Simulation summary

rhombohedral AlRu4Hf3 in R-3m, Al_Hf⁰ center (14-fold site), 32-atom host supercell, chemical potentials taken from the elemental phases / rMS-RPBEl (remark: doubtful: it includes the strain energy of another functional's geometry) / ΔEf 0.65 eV
Ta2CS2 (tantalum carbosulfide), V_S⁰ center in a sheet, 35-atom host supercell, chemical potentials taken from the elemental phases / GGA-PBEsol / ΔEf 2.29 eV
orthorhombic RbAsO2 (rubidium metaarsenite) in Pbcm, V_As⁰ center, 32-atom host supercell, chemical potentials taken from the elemental phases / AM05 (remark: doubtful: it includes the strain energy of another functional's geometry) / ΔEf 5.26 eV
hexagonal CoPdGe in P-62m, Co_Ge⁰ center (next to 3 Co, 2 Ge and 6 Pd), 27-atom host supercell, chemical potentials taken from the elemental phases / r²SCAN (remark: not the ground state) / ΔEf 1.06 eV
tetragonal Al6InP7 in I-4m2, In_i⁰ center, 28-atom host supercell, chemical potentials taken from the elemental phases / GGA-PBEsol / ΔEf 3.57 eV
rhombohedral Ga2In2S3Se in R3m, V_In⁰ center (site 2 of 2), 32-atom host supercell, chemical potentials taken from the elemental phases / SevenNet-0+D3(BJ) (machine-learned potential) / ΔEf 2.26 eV
orthorhombic AgPdPtMg in Pmmm, V_Ag⁰ center, 32-atom host supercell, chemical potentials taken from the elemental phases / HSE06 (remark: doubtful: it includes the strain energy of another functional's geometry) / ΔEf 1.44 eV
tetragonal GaIn6YN8 in P-42m, Y_In⁰ center (site 2 of 3), 32-atom host supercell, chemical potentials taken from the elemental phases / MACE-MPA-0 (machine-learned potential) / ΔEf -2.60 eV
tetragonal IrBa2O4 in I4/mmm, V_Ir⁰ center, 35-atom host supercell, chemical potentials taken from the elemental phases / vdW-DF-cx (remark: doubtful: it includes the strain energy of another functional's geometry) / ΔEf 0.59 eV
tetragonal TiTbSi in P4/nmm, Si_Ti⁰ center, 24-atom host supercell, chemical potentials taken from the elemental phases / SevenNet-l3i5 (machine-learned potential) / ΔEf 0.20 eV
Na2AgPbCl6 in R3, neutral Ag-on-Na antisite (site 2 of 2), 30-atom cell, from the pure elements / r²SCAN+rVV10 / ΔEf 2.95 eV
trigonal Zn3Cu2PtHf3 in P31m, Pt_Zn⁰ center, 27-atom host supercell, chemical potentials taken from the elemental phases / r²SCAN+D3(BJ) (remark: doubtful: it includes the strain energy of another functional's geometry) / ΔEf -1.05 eV
tetragonal Ga3ZnPt4La2 in P-4m2, La_Ga⁰ center (5-fold site), 30-atom host supercell, chemical potentials taken from the elemental phases / GGA-PBEsol / ΔEf 1.73 eV
tetragonal Pt12TaY3 in P4/mmm, V_Pt⁰ center (site 2 of 5), 32-atom host supercell, chemical potentials taken from the elemental phases / MACE-MPA-0 (machine-learned potential) / ΔEf 1.96 eV
monoclinic Ga5In2As6Sb in Cm, H_i⁰ center, 42-atom host supercell, chemical potentials taken from the elemental phases / HSE06 (remark: doubtful: it includes the strain energy of another functional's geometry) / ΔEf 1.93 eV
FeCoNiB3 in Pm, neutral Co-on-Fe antisite (site 1 of 2), 48-atom cell, from the pure elements / SevenNet-0 (machine-learned potential) / ΔEf -0.04 eV